Simulation summary

ordered GeS0.5Se0.5, isolated sheet, biaxial in-plane strain ε = +0.5% | DFT (PBE) (remark: doubtful: it relaxed to a cell whose proportions differ from the given one's by over 8%) | E_strain: 0.314 meV atom⁻¹ | mean normal membrane stress (tension positive): 0.234 N/m
ordered In0.5Ga0.5S, isolated sheet, ε = +1% along the shortest lattice translation, zero transverse strain | CHGNet 0.3.0 (machine-learned potential) | E_strain: 0.340 meV atom⁻¹ | in-plane uniaxial stress (+ tensile, − compressive): 0.379 N/m
wurtzite HgS (P63mc), -3.6% uniaxial strain along [11-20], other dimensions held | Stillinger-Weber (force field) | E_strain: 10.82 meV atom⁻¹ | longitudinal stress in uniaxial tension (+) or compression (−): -3.903 GPa
InGaPAs (P3m1), -2.4% biaxial strain in the (0001) plane | PBEsol+D3 | E_strain: 13.18 meV atom⁻¹ | average of the two in-plane principal stresses (tension taken as positive): -3.792 GPa
Al5InN6 (P31m), +1.5% biaxial strain in the (0001) plane | PBEsol+D3(BJ) | E_strain: 6.127 meV atom⁻¹ | average of the two in-plane principal stresses (tension taken as positive): 5.942 GPa
ordered Si0.875Ge0.125 (P-43m), (001) in-plane biaxial strain of +2.4% | DFT (PBEsol) | E_strain: 11.45 meV atom⁻¹ | average of the two in-plane principal stresses (tension taken as positive): 3.660 GPa
ordered Ge0.625Si0.375 (P3m1), +2.4% biaxial strain in (0001), no Poisson relaxation | PET-OMat-S (machine-learned potential) | E_strain: 13.41 meV atom⁻¹ | average of the two in-plane principal stresses (tension taken as positive): 3.743 GPa
MoTiCaO6 (P312), [0001] axis strained uniaxially by -2% | DFT (r2SCAN) | E_strain: 1.836 meV atom⁻¹ | longitudinal stress in uniaxial tension (+) or compression (−): -1.996 GPa
ordered Ta0.5Nb1.5CN (Pmm2), (001) in-plane biaxial strain of +1% | PET-OMAD-S (machine-learned potential) | E_strain: 4.205 meV atom⁻¹ | average of the two in-plane principal stresses (tension taken as positive): 6.068 GPa
NbO2 (C2/m), (001) in-plane biaxial strain of +1.5% | PET-OMAD-S (machine-learned potential) | E_strain: 14.29 meV atom⁻¹ | average of the two in-plane principal stresses (tension taken as positive): 5.949 GPa
ZnMnO2 (P3m1), (0001) in-plane biaxial strain of -1.5% | rigid-ion Morse (force field) | E_strain: 2.463 meV atom⁻¹ | average of the two in-plane principal stresses (tension taken as positive): -2.144 GPa
TaSiC2 (P3m1), +2.25% shear strain between [11-20] and [1-100] | PET-OMAD-S (machine-learned potential) | E_strain: 2.459 meV atom⁻¹ | τ: 2.845 GPa
YScInN3 (P3m1), -3% uniaxial strain along [0001] | PET-OMAD-S (machine-learned potential) | E_strain: 10.10 meV atom⁻¹ | longitudinal stress in uniaxial tension (+) or compression (−): -8.234 GPa
TiSiO4 (I41md), +1.5% biaxial strain in (100), no Poisson relaxation | rigid-ion Morse (force field) | E_strain: 8.417 meV atom⁻¹ | average of the two in-plane principal stresses (tension taken as positive): 9.186 GPa
monoclinic WP2, [100] axis strained uniaxially by -2.25% | PET-OMat-S (machine-learned potential) | E_strain: 7.516 meV atom⁻¹ | longitudinal stress in uniaxial tension (+) or compression (−): -7.374 GPa
HfWO5 (Pmn21), -1.2% uniaxial strain along [100] | PET-OMat-S (machine-learned potential) | E_strain: 1.687 meV atom⁻¹ | longitudinal stress in uniaxial tension (+) or compression (−): -3.111 GPa
wurtzite GaP (P63mc), -1.5% biaxial strain in the (0001) plane | PBE+D3 | E_strain: 5.848 meV atom⁻¹ | average of the two in-plane principal stresses (tension taken as positive): -3.051 GPa
wurtzite MgTe, (11-20) in-plane biaxial strain of -1% | PET-MAD-S 1.6 (machine-learned potential) | E_strain: 1.076 meV atom⁻¹ | average of the two in-plane principal stresses (tension taken as positive): -0.509 GPa
W2Se3Te (Imm2), -3.6% biaxial strain in the (010) plane | PET-OMat-S+D3(BJ) (machine-learned potential) | E_strain: 36.52 meV atom⁻¹ | average of the two in-plane principal stresses (tension taken as positive): -8.085 GPa
TiY3O6 (P-62m), +2.25% biaxial strain in (0001), no Poisson relaxation | MACE-MPA-0 (machine-learned potential) | E_strain: 9.558 meV atom⁻¹ | average of the two in-plane principal stresses (tension taken as positive): 3.764 GPa
alpha-MoB2, shear strain of +0.75% between the [0001] and [11-20] directions | MACE-MPA-0 (machine-learned potential) | E_strain: 0.161 meV atom⁻¹ | τ: 0.802 GPa
Cs2Cu2TiSe4 (P42/mcm), -3% biaxial strain in the (001) plane, other dimensions held | PET-MAD-S 1.6 (machine-learned potential) | E_strain: 12.76 meV atom⁻¹ | average of the two in-plane principal stresses (tension taken as positive): -2.668 GPa
Ag3Ca3SbPAs (P-6), (0001) in-plane biaxial strain of +1% | SevenNet-0 (machine-learned potential) | E_strain: 0.953 meV atom⁻¹ | average of the two in-plane principal stresses (tension taken as positive): 0.669 GPa
ordered ZnSn0.5Ge0.5O3 (R3), [0001] axis strained uniaxially by +1% | rigid-ion Morse (force field) | E_strain: 0.743 meV atom⁻¹ | longitudinal stress in uniaxial tension (+) or compression (−): 2.272 GPa
Pb3CdSe4 (C2/m), -1.5% biaxial strain in the (100) plane | PET-MAD-S 1.6 (machine-learned potential) | E_strain: 2.743 meV atom⁻¹ | average of the two in-plane principal stresses (tension taken as positive): -1.027 GPa
Cd2SSe (P3m1), -3.6% biaxial strain in the (0001) plane, other dimensions held | Stillinger-Weber (force field) | E_strain: 31.64 meV atom⁻¹ | average of the two in-plane principal stresses (tension taken as positive): -5.685 GPa
SnSi2Ge3 (P3m1), +1% biaxial strain in (0001), no Poisson relaxation | GFN1-xTB (tight binding) | E_strain: 2.302 meV atom⁻¹ | average of the two in-plane principal stresses (tension taken as positive): 1.504 GPa
ordered Hf0.75Ti0.25N (Pm-3m), (111) in-plane biaxial strain of +2% | SevenNet-0 (machine-learned potential) | E_strain: 8.167 meV atom⁻¹ | average of the two in-plane principal stresses (tension taken as positive): 5.861 GPa
rutile NiF2 (P42/mnm), +3% biaxial strain in (001), no Poisson relaxation | CHGNet 0.3.0 (machine-learned potential) | E_strain: 8.509 meV atom⁻¹ | average of the two in-plane principal stresses (tension taken as positive): 3.778 GPa
MgZnO2 (Cm), -2% biaxial strain in the (001) plane | DFT (PBEsol) | E_strain: 6.431 meV atom⁻¹ | average of the two in-plane principal stresses (tension taken as positive): -4.276 GPa
In3GaTe2Se2 (P3m1), +1% biaxial strain in the (0001) plane | PBE+D3(BJ) | E_strain: 1.093 meV atom⁻¹ | average of the two in-plane principal stresses (tension taken as positive): 0.668 GPa
SnGa4O8 (C2/m), (100) in-plane biaxial strain of +1.5% | DFT (PBE) | E_strain: 4.403 meV atom⁻¹ | average of the two in-plane principal stresses (tension taken as positive): 4.000 GPa